Simulation summary

Calculations on rhombohedral Li8GeO6 (R-3) ((0001) in-plane biaxial strain of +0.8%) with HSE06 hybrid DFT yield a computed lowest direct band-gap energy E_dir of 5.932 eV.
Calculations on an isolated sheet of PtSe2 (platinum diselenide) (+4% in-plane uniaxial strain perpendicular to the shortest lattice vector, other dimensions fixed) with GFN1-xTB (tight binding) yield a computed lowest direct band-gap energy E_dir of 1.055 eV.
Calculations on thortveitite-type indium germanate (+2% strain along [010], no Poisson relaxation) with HSE06@PBE yield a computed lowest direct band-gap energy E_dir of 3.573 eV. In the lab, unstrained In2Ge2O7 (C2/m) shows a band gap of 4.43 eV.
Calculations on tetragonal barium titanium oxide (P4mm) (in the PbTiO3 lattice) with HSE06 hybrid DFT yield a computed lowest direct band-gap energy E_dir of 3.986 eV. Experiment gives unstrained BaTiO3 (P4mm) a smallest direct gap of 3.05 eV (298 K, optical absorption).